Simulation summary

| formula | space group | theory | result |
|---|---|---|---|
| Ba2OS | R-3m | DFT-HSE06 | computed direct band gap 3.21 eV |
| As2Cs2Mn2O9 | R-3m | r2SCAN+U | atomic volume 17 Å^3/atom |
| Lu3TaO4N2 | P1 | DFT-HSE06 | computed direct band gap 4.32 eV; mass density 9.77 g/cm³ |
| MoN2W2 | R-3m | DFT-r2SCAN | rigidity modulus 179.4 GPa; Young's modulus E 463 GPa |